Computed values

FePtNi$_2$ intermetallic in Cmmm by GGA-PBEsol -> density of states within about 0.4 eV of the Fermi level 1.021 states/eV per atom, spin polarisation near the Fermi level -52.72 %, largest spin moment on one atom 2.926 μB
Si$_6$Ge$_3$CSn$_2$ in P1, As-on-Ge substitution (As$_{Ge}$) (next to 1 Ge, 1 Si and 2 Sn), 1 out of 12 by GGA-PBEsol -> lattice constant a 6.684 Å, lattice constant b 6.686 Å, lattice constant c 6.715 Å, mean distance from the doped site to its 4 nearest neighbours 2.498 Å, change in volume per atom 0.051 %